First-principles data

With r2SCAN+rVV10, we obtain for AgAu2InTe4 (space group I-42m, tetragonal) a calculated band gap with spin-orbit coupling of 0.00 eV.
Calculations on La6Au2CN (space group P21/c, monoclinic) with r2SCAN meta-GGA yield a calculated band gap with spin-orbit coupling of 0.00 eV.